When a surface Ru atom (bonded to 9 Ru, and to Al of the adsorbate; level with the adsorbate-free surface's top heavy atom) beside the adsorbed product of the step AlMe3 → AlMe2* + Me* on bare Ru(0001) (coverage 0.99 per nm²) is calculated with PBEsol ΔSCF on r2SCAN+rVV10 geometries (remark: its lab check passed, but had no case like this; the product may have lower forms), the core-level Ru 3d5/2 binding energy (from the Fermi level, calibrated to one measured line) is 279.54 eV and the core-level Ru 3d5/2 binding-energy shift (relative to the substrate's own line) is -0.45 eV.
We ran RPBE ΔSCF on r2SCAN+rVV10 geometries on a surface Ru atom (bonded to 6 Al and 4 Ru, and to C of the adsorbate; 0.1 Å above the adsorbate-free surface's top heavy atom) beside reacted COS (split into CO (on Ru) and S (on Al and Ru)) on bare RuAl (110) substrate (coverage 1.00 per nm²) (remark: its lab check passed, but had no case like this; its calibration, in a metal, may not carry over; other products may be lower) and found that its core-level Ru 3d5/2 binding energy (from the Fermi level, calibrated to one measured line) is 279.27 eV.